* electron-impact fragmentation of Co(O2CH)2 gas into the positive ion Co(O2CH)⁺ and the negative ion O2CH⁻: PBE0-D3(BJ)//ωB97X-D3(BJ) (remark: not checked against measurements) thermodynamic energy threshold E_thr at 0 K 8.93 eV
* gas-phase negative ion formation via e⁻ + WF5 → WF4⁻ + F: B2GP-PLYP-D3(BJ)//ωB97X-D3(BJ) (remark: not checked against measurements) thermodynamic energy threshold E_thr at 0 K 2.65 eV